First-principles data

formula	symmetry	theory	result
orthorhombic Cu11Y3	Immm	r2SCAN	interband ε2 (3 eV) 9.1; interband ε2 (5 eV) 5.0
Sr3Sn2O7	I4/mmm	r2SCAN	distance to the next valence band 0.03 eV